DFT results

[DFT-PBEsol] Li₃Lu₂ScSe₆ [P3̄1m]: bulk modulus = 46 GPa
[DFT-PBEsol] K₄CdBi₂ [R3̄m]: bulk modulus = 12 GPa
[DFT-PBEsol] LiScSTe [P3m1]: bulk modulus = 46 GPa
[DFT-PBEsol] CdZn₄SeTe₄ [R3m]: bulk modulus = 50 GPa
[DFT-PBEsol] Mg₂Zn₅S₇ [R3m]: bulk modulus = 71 GPa
[DFT-PBEsol] HfZnNiAl [F4̄3m]: bulk modulus = 146 GPa
[SevenNet-l3i5 (machine-learned potential)] Cs₃RbSr₂Ca₂As₄ [Fmm2]: bulk modulus = 15 GPa
[DFT-PBEsol] MgHgSn₂As₄ [I4̄]: bulk modulus = 53 GPa